compound & functional & remark & result \\
\hline
interface of β-(Al$_{0.625}$Ga$_{0.375}$)$_{2}$O$_{3}$ with β-Al$_{1.25}$In$_{0.25}$Ga$_{0.5}$O$_{3}$ grown on β-Al$_{0.5}$Ga$_{1.5}$O$_{3}$(001) & a dielectric-dependent hybrid with spin–orbit coupling & this method failed a lab check: barrier for holes & valence band offset E$_{v}$(β-(Al0.625Ga0.375)2O3) − E$_{v}$(β-Al1.25In0.25Ga0.5O3) -0.00778 eV \\
Cu$_{2}$S(100)/CdTe(110) interface & r²SCAN+rVV10 with HSE06 band edges & - & valence band offset E$_{v}$(Cu$_{2}$S) − E$_{v}$(CdTe) -0.0270 eV; conduction band offset E$_{c}$(Cu$_{2}$S) − E$_{c}$(CdTe) -0.00133 eV \\
PtSi(011)/PrOCl(001) & r²SCAN+rVV10 & - & minimum atom–atom distance between film and substrate 2.34 Å; dipole potential step across the interface 0.502 eV \\
interface of Zn$_{0.5}$Mg$_{0.5}$S$_{0.4375}$Se$_{0.1875}$Te$_{0.375}$ with ZnSe grown on ZnSe(110) & HSE06 with spin–orbit coupling & - & conduction band offset E$_{c}$(ZnSe) − E$_{c}$(Zn$_{0.5}$Mg$_{0.5}$S$_{0.4375}$Se$_{0.1875}$Te$_{0.375}$) -0.356 eV; valence band offset E$_{v}$(Zn$_{0.5}$Mg$_{0.5}$S$_{0.4375}$Se$_{0.1875}$Te$_{0.375}$) − E$_{v}$(ZnSe) 0.231 eV; calculated band gap of Zn$_{0.5}$Mg$_{0.5}$S$_{0.4375}$Se$_{0.1875}$Te$_{0.375}$ 2.45 eV; calculated band gap of ZnSe 2.32 eV \\